DFT results

When AuPtY2 in Amm2, #38 (same cell size and shape as Y2PtCu) is calculated with BEEF-vdW, the density of states N(E) averaged over approximately E_F ± 0.2 eV is 0.628 states/eV per atom and the average Fermi velocity is 4.393 10⁵ m/s.
We ran DFT (LDA) on Be5Ti in P6/mmm, #191 and found that its density of states N(E) averaged over approximately E_F ± 0.2 eV is 0.316 states/eV per atom, its Voigt–Reuss–Hill shear modulus is 141.9 GPa, its E_Hill is 317.6 GPa, its c11 is 303.4 GPa, its c12 is 71.34 GPa and its c13 is 45.76 GPa.
When AlCu in Pm, #6 is calculated with DFT-r2SCAN, the density of states N(E) averaged over approximately E_F ± 0.2 eV is 0.264 states/eV per atom.
We ran DFT (LDA) on As2B3P2Sb in P3m1, #156 and found that its density of states N(E) averaged over approximately E_F ± 0.2 eV is 0.119 states/eV per atom.